Within hybrid DFT (HSE06), lead sulfide (space group Pm-3m) (at 6 GPa) is found to have a mean carrier speed at the Fermi energy of 5.336 10⁵ m/s. Au2AgSb (space group P4/mmm) was studied in DFT (PBEsol) (remark: doubtful), where its mean carrier speed at the Fermi energy equals 7.403 10⁵ m/s.